Simulation summary

Crystal & Symmetry & System & Method & E$_f$ [eV atom⁻¹] \\
\hline
tetragonal MnNSbTh & #129 & - & r2SCAN & -1.3 \\
cubic IrMgSb & #216 & - & PBE & -0.4 \\
Ba5Pb3 & I4/mcm & - & r2SCAN+rVV10 & -0.7 \\
triclinic LiLu$_2$NbO$_6$ & #2 & - & HSE06 & -3.1 \\
A15 GaV$_3$ & #223 & no spin & PBE & -0.2 \\
triclinic HNaO$_3$Si & #1 & - & r2SCAN+rVV10 & -2.3 \\
SrAu5 & P6/mmm & - & r2SCAN & -0.5 \\
monoclinic I$_2$OPb$_2$ & #11 & - & r2SCAN+rVV10 & -0.9 \\
orthorhombic CuMg$_2$Sm & #63 & - & r2SCAN & -0.2 \\
monoclinic (H$_3$O)Br·H$_2$O & #8 & - & r2SCAN+rVV10 & -0.9 \\
orthorhombic As$_8$K$_5$Na$_3$Pt$_4$ & #38 & - & r2SCAN+rVV10 & -0.6 \\
monoclinic LiO$_6$RhSi$_2$ & #15 & - & r2SCAN+rVV10 & -2.4 \\